At the DFT (r2SCAN) level, Ti2PdCu3 (space group C2/c) shows a best other order less best altermagnet of 0.2 meV per magnetic atom.
At the DFT (r2SCAN) level, Mg$_{2}$Co$_{5}$GeB$_{2}$ (space group P4/mbm, tetragonal) shows a best other order less best altermagnet of 0.2 meV per magnetic atom.